Calculations on an ordered In0.2Al0.8Sb(100) slab (I-4) (19.7 Å slab) with hybrid DFT (HSE06) yield an EA of 4.11 eV.
Calculations on an ordered Mg0.5Zn0.5Te(010) slab (Pna2_1) (4.4 Å slab) with hybrid DFT (HSE06) yield an EA of 2.67 eV.
Calculations on an ordered Mg0.5Zn0.5O(100) slab (Pmma) (6.4 Å slab) with DFT (PBEsol) yield an EA of 2.96 eV.
Calculations on a BeCu2Br4(100) slab (I-42m) (11.2 Å slab) with SCAN+rVV10 yield an EA of 3.32 eV.